First-principles data

Ba2SrSi6N2O12 [P3]
functional: r²SCAN+rVV10
remark: doubtful: it includes the strain energy of another functional's geometry
ΔH_mix relative to Ba3Si6N2O12 (P-3) and Sr3Si6N2O12 (P-3): 1.986 meV per atom